At the DFT-PBE level, SnGeO4 (I41md) (+3% biaxial strain in the (001) plane) shows a hole mass (harmonic mean over directions) of 1.532 m_e, an energy relative to the unstrained cell of 15.13 meV/atom and a mean in-plane stress, positive in tension of 6.915 GPa.